Calculated properties

At the r2SCAN meta-GGA level, an O atom (bonded to 2 In and 1 Ga at 1.81 to 2.10 Å) in amorphous In-Ga-Zn oxide (In:Ga:Zn = 2:1:2) (defect-free, quenched sample 4) (remark: such values missed their lab check; a learned potential made the glass) shows a C_Q (e²qQ/h) of ¹⁷O of 5.29 MHz and a ηQ of 0.47.
According to LAK on r2SCAN geometries, an O atom (bonded to 3 In; 2.82 Å from the defect) at an O vacancy holding one H (charge +1; as H on metal; the missing O was bonded to 2 In and 1 Ga; nearest metals Ga at 1.6 Å, In at 2.1 Å, In at 2.9 Å, In at 3.1 Å and Ga at 3.2 Å) in amorphous indium gallium zinc oxide with an atomic ratio of In:Ga:Zn = 4:2:3 (remark: such values missed their lab check; a learned potential made the glass) has a C_Q (e²qQ/h) of ¹⁷O of 4.16 MHz.